Q: What does r²SCAN+SOC give for the (11-20) surface of BaAuSn (space group P63/mmc) (9.4 Å film)?
A: The surface energy per unit area is 0.7 J/m².

Task: estimate the PBEsol result for the (100) surface of K2Sn3Te5 (space group C2/m) (13.6 Å film).
Answer: surface energy per unit area 0.1 J/m²